Calculated properties

- Ga$_{2}$O$_{3}$ in the amorphous phase, Ga atom (neighbours O at 1.80, 1.88, 1.90 and 1.94 Å; nearest metal Ga at 2.84 Å; 2.12 Å from the defect) at an O vacancy (charge +1; the missing O was bonded to 3 Ga; nearest metals Ga at 1.7 Å, Ga at 2.1 Å, Ga at 2.4 Å, Ga at 2.6 Å and Ga at 3.3 Å): r²SCAN (remark: not checked against measurements; a learned potential made the glass; this method's Ga and In couplings were 30 to 70% too small in two measured radicals; the isotropic part lacks core polarization; this form is never the stable one in HSE06) isotropic ⁶⁹Ga hyperfine coupling 126 MHz, principal ⁶⁹Ga hyperfine value (smallest in size) 110 MHz, principal ⁶⁹Ga hyperfine value (middle in size) 111 MHz, principal ⁶⁹Ga hyperfine value (largest in size) 157 MHz